First-principles data

According to r2SCAN meta-GGA, a (100)-oriented surface of tetragonal Zr2AuAg (I4/mmm) (8.5 Å film) has a vacuum work function of 3.66 eV. According to HSE06+D3(BJ), a sheet of NbMoS3Se (Cm) (2 layers) (remark: doubtful: this k-mesh is coarse for a metal) has a vacuum work function of 5.99 eV. At the HSE06 hybrid DFT level, a (10-10)-oriented surface of hexagonal Sc3CuZn3Si2 (P-62m) (22.1 Å film) shows a vacuum work function of 3.44 eV. According to AM05, a (11-20)-cut slab of BaSrCu2Si2 (about 8 Å thick, with Ca for the outermost Ba) has a vacuum work function of 3.19 eV. At the r2SCAN meta-GGA level, a (110)-oriented surface of tetragonal MgAu7Al2 (I4/mmm) (4.3 Å film) shows a vacuum work function of 4.50 eV. At the r2SCAN meta-GGA level, a (101)-cut slab of TaRu3Ge2 (about 11 Å thick (on the ordered crystal's own axes), with Pt for the outermost Ru) shows a vacuum work function of 5.02 eV. According to HSE06 hybrid DFT, the (100) surface of SrRuIrSi2 (I-4m2) (10.4 Å film) has a vacuum work function of 3.89 eV. According to HSE06 hybrid DFT, a (0001)-cut slab of Ni2AgIn2 (about 10 Å thick (on the ordered crystal's own axes), with Al for the outermost In) has a vacuum work function of 4.47 eV. According to HSE06 hybrid DFT, a (101)-cut slab of CoIn2 (about 8 Å thick, with Fe for the outermost Co) (remark: doubtful: the cells may be in different spin or electronic states, so their differences needn't come from the stated change) has a vacuum work function of 4.16 eV. At the HSE06 hybrid DFT level, a (10-11)-oriented surface of rhombohedral Co3Al4 (R-3m) (6.8 Å film) (remark: doubtful) shows a vacuum work function of 4.01 eV. According to N12, a (100)-cut slab of Hf4Se (about 8 Å thick, with Zr for the outermost Hf) has a vacuum work function of 2.91 eV. According to r2SCAN meta-GGA, a (100)-oriented surface of tetragonal NbRu3 (I4/mmm) (7.7 Å film) has a vacuum work function of 4.37 eV.